{"compound": "W substituting for Mo at the (112)[1-10] symmetric tilt grain boundary in C11b MoSi2", "system": "substituting on the most open Mo site, one solute atom per 0.82 nm²", "method": "DFT-r2SCAN", "remark": "not checked against measurements", "E_seg vs. substitutional solute in bulk MoSi2 (E_seg < 0: segregation favored) [eV]": -0.02}